Simulation summary

SeTeTi [P2/m, No. 10] by r2SCAN+rVV10 => colour parameter L* 66, CIE a* 4, CIELAB b* 2, C*$_{ab}$ 5
Li$_{3}$Sc$_{2}$Te$_{6}$Y [C2/m, No. 12] by r2SCAN+rVV10 => electron effective mass 0.52 m_e
CoGa$_{2}$Pt [P4/mmm, No. 123] by DFT-r2SCAN => reflectance at 450 nm 47 %, reflectance at 550 nm 43 %, reflectance at 633 nm 44 %, reflectance at 650 nm 45 %
Ca$_{6}$IrMg$_{2}$ [Fm-3m, No. 225] by DFT-r2SCAN => colour parameter L* 84, CIE a* 0.00, CIELAB b* 11, C*$_{ab}$ 11